crystal	space group	case	theory	remark	result
hexagonal NbWS$_4$	P-6m2	Br on the S site ($\mathrm{Br_{S}}$) (next to 3 W), on 1 of 16 sublattice sites	PBE+D3(BJ)	-	length of lattice vector a 3.229 Å; lattice constant c 11.94 Å; average bond length at the dopant site (3 nearest neighbors) 2.600 Å; ΔV/V (per-atom volumes) -0.329 %
cubic MnTe$_2$ (manganese ditelluride)	Fd-3m	(001) facet, film thickness 5.5 Å	DFT-PBE	-	work function Φ 4.93 eV
trigonal NbWSe$_2$Te$_2$	P3m1	Sb on the Te site ($\mathrm{Sb_{Te}}$) (next to 3 Nb), on 1 of 8 sublattice sites	optB88-vdW	doubtful: it includes the strain energy of another functional's geometry	substitutional energy 0.91 eV
(110) tetragonal MgZnO$_2$ surface	P4/mmm	film thickness 8.5 Å	DFT-PBEsol	-	nearest-neighbor distance averaged over all atoms 2.109 Å; vertical distance between the film's topmost and bottommost nuclei 6.489 Å; minimum interatomic distance 2.091 Å